Simulation summary

crystal, system, functional, remark, result
gas-phase reaction Al(dmap)Cl2 → AlHCl2 + CH3N(CH3)CH2C(CH3)O, dmap: 1-dimethylamino-2-propoxide, r²SCAN-D4//PBE0-D3(BJ), not checked against measurements, molar reaction enthalpy at 298 K 318.1 kJ/mol
gas-phase reaction CH3CH(CH3)NCH2 → CH3CHCH2 + CH2NH, -, r²SCAN-D4//PBE0-D3(BJ), not checked against measurements, molar reaction enthalpy at 298 K 97.5 kJ/mol
gas-phase reaction SiH2(CH3)2 → SiHCH3 + CH4, -, ωB97M-V//PBE0-D3(BJ), not checked against measurements, molar reaction enthalpy at 298 K 218.8 kJ/mol
the gas-phase reaction RuO4 + Si(OH)(NH2)3 → RuO3(OSi(NH2)3)(OH), second reactant: a molecular model of a silanol on nitride; surface modeled: silicon nitride, r²SCAN-D4//ωB97X-D3(BJ), "not checked against measurements; a species has a lower, rearranged form", ΔH of reaction at 298 K 71.0 kJ/mol
gas-phase ligand-exchange reaction ZrCl₄ + SiH₂Cl₂ → ZrHCl₃ + SiHCl₃, -, PW6B95-D3(BJ)//ωB97X-D3(BJ), not checked against measurements, ΔH of reaction at 298 K 107.5 kJ/mol
gas-phase reaction AlMeCl2 + NH3 → AlCl2(NH2) + CH4, -, CCSD(T)//PBE0-D3(BJ), not checked against measurements, enthalpy change of the reaction at 298 K -90.4 kJ/mol
gas-phase conversion of MoOCl₄ to MoO(HCOO)Cl₃ via protonolysis by HCOOH with release of HCl, -, PBE0-D3(BJ)//ωB97X-D3(BJ), the same calculation in ωB97M-V missed its lab check on transition metals' reaction enthalpies, ΔH of reaction at 298 K 10.1 kJ/mol
gas-phase formation of Ni(SiH₃)Cl and HCl from NiCl₂ and SiH₄ by silylation, -, CCSD(T)//ωB97X-D3(BJ), not checked against measurements; a large T1 diagnostic, ΔH of reaction at 298 K 134.1 kJ/mol
gas-phase reaction HfCl3(NHMe) → HfHCl3 + HN=CH2, -, ωB97M(2)//PBE0-D3(BJ), not checked against measurements, enthalpy change of the reaction at 298 K 239.4 kJ/mol
gas-phase reaction MoF6 + Si(NH2)(OSiH3)3 → Mo(NHSi(OSiH3)3)F5 + HF, second reactant: a molecular model of an amino group on oxide; surface modeled: silicon oxynitride, r²SCAN-D4//ωB97X-D3(BJ), not checked against measurements, ΔH of reaction at 298 K 31.2 kJ/mol
gas-phase reaction SiF2(CH3)2 → SiF2(CH2)(CH3) + H, -, rev-vdW-DF2//PBE0-D3(BJ), not checked against measurements, molar reaction enthalpy at 298 K 428.1 kJ/mol
gas-phase reaction AlH2(iPr-amd) → AlH(CH3CH(CH3)NC(CH2)NCH(CH3)CH3) + H2, "iPr-amd: N,N'-diisopropylacetamidinate", r²SCAN+rVV10//PBE0-D3(BJ), not checked against measurements, molar reaction enthalpy at 298 K 160.3 kJ/mol
gas-phase reaction Si(CH3)3(OH) → Si(CH3)2(OH) + CH3, -, ωB97M-V//PBE0-D3(BJ), not checked against measurements, molar reaction enthalpy at 298 K 398.7 kJ/mol
the gas-phase reaction SiI4 + HF → SiFI3 + HI, -, r²SCAN-D4//PBE0-D3(BJ), -, enthalpy change of the reaction at 298 K -59.2 kJ/mol
gas-phase reaction Al(iPr-amd)(CH3)2 → Al(CH3CH(CH3)NC(CH3)NCHCH3)(CH3)2 + CH3, "iPr-amd: N,N'-diisopropylacetamidinate", RPBE//PBE0-D3(BJ), not checked against measurements, molar reaction enthalpy at 298 K 260.3 kJ/mol
gas-phase reaction Si2Cl6 + NH3 → Si(SiCl3)Cl2(NH2) + HCl, -, ωB97M(2)//PBE0-D3(BJ), -, enthalpy change of the reaction at 298 K 19.8 kJ/mol
gas-phase reaction GaMe2Cl + NH3 → GaMe2(NH2) + HCl, -, CCSD(T)//PBE0-D3(BJ), not checked against measurements, enthalpy change of the reaction at 298 K 80.0 kJ/mol
the gas-phase addition MoOCl3 + H2O → Mo(OH)2Cl3, -, PBE0-D3(BJ)//ωB97X-D3(BJ), not checked against measurements, ΔH of reaction at 298 K -1.4 kJ/mol
gas-phase reaction Al(OEt)3 + HF → AlF(OEt)2 + EtOH, -, r²SCAN-D4//PBE0-D3(BJ), not checked against measurements, enthalpy change of the reaction at 298 K -47.1 kJ/mol
gas-phase reaction Al(N(CH3)2)2(MeCp) → Al(MeCp) + CH3N(CH3)N(CH3)CH3, -, ωB97M(2)//PBE0-D3(BJ), not checked against measurements, molar reaction enthalpy at 298 K 254.0 kJ/mol
gas-phase reaction Al(CH3O)(CH3)2 → Al(CH3O)(CH3) + CH3, -, r²SCAN+rVV10//PBE0-D3(BJ), not checked against measurements, molar reaction enthalpy at 298 K 319.8 kJ/mol
gas-phase ligand exchange Al(CH3CH(CH3)O)(CH3)2 + AlCl3 → Al(CH3CH(CH3)O)(CH3)Cl + Al(CH3)Cl2, -, CCSD(T)//ωB97X-D3(BJ), not checked against measurements, ΔH of reaction at 298 K -26.9 kJ/mol
gas-phase reaction RhCl(CO)2 → Rh(CO)2 + Cl, -, rev-vdW-DF2//PBE0-D3(BJ), not checked against measurements, molar reaction enthalpy at 298 K 371.0 kJ/mol
gas-phase reaction GaH2(SMe) → GaH + MeSH, -, r²SCAN-D4//PBE0-D3(BJ), not checked against measurements, enthalpy change of the reaction at 298 K 173.6 kJ/mol